Simulation summary

ωB97M-V/SMD//B3LYP-D4 with no outer waters gives [Sn(C₂H₆O₇P₂)(OH)₂(H₂O)₂]⁰(aq) (octahedral, singlet, ligand bound by 2 phosphoryl O, protonated at alcohol O and phosphoryl O ×2; ligand, in any protonation state: 1-hydroxyethane-1,1-diphosphonate) an intrinsic atomic orbital (IAO) charge of the Sn atom of 1.99 e, an intrinsic atomic orbital charge on the 1-hydroxyethane-1,1-diphosphonate ligand of -1.36 e, a mean IAO fragment charge per hydroxido ligand of -0.50 e, a mean IAO partial charge on the H₂O ligands of 0.18 e and a most positive IAO partial charge among the hydrogen atoms of 0.454 e.

ωB97M-V/SMD//B3LYP-D4 with no outer waters gives [SnF(OH)₃(H₂O)₂]⁰(aq) (singlet octahedral complex) an intrinsic atomic orbital (IAO) charge of the Sn atom of 2.01 e, a q_IAO(F ligand) of -0.69 e, a mean IAO fragment charge per hydroxido ligand of -0.56 e, a mean IAO partial charge on the H₂O ligands of 0.18 e and a most positive IAO partial charge among the hydrogen atoms of 0.444 e.

ωB97M-V/SMD//B3LYP-D4 with no outer waters gives the aqueous species Sn(NH₃)₂(OH)(H₂O)⁺ (distorted seesaw, singlet) an intrinsic atomic orbital (IAO) charge of the Sn atom of 1.06 e, an IAO group charge q(NH₃), mean per ammine ligand of 0.24 e, a q_IAO(H2O ligand) of 0.08 e, a sum of IAO atomic charges over the OH ligand of -0.62 e and a most positive IAO partial charge among the hydrogen atoms of 0.419 e.

ωB97M-V/SMD//B3LYP-D4 with no outer waters predicts that [Sn(H₂O)₆]⁴⁺ in the aqueous phase (singlet octahedral complex) has an intrinsic atomic orbital (IAO) charge of the Sn atom of 2.19 e, a mean IAO partial charge on the H₂O ligands of 0.30 e and a most positive IAO partial charge among the hydrogen atoms of 0.482 e.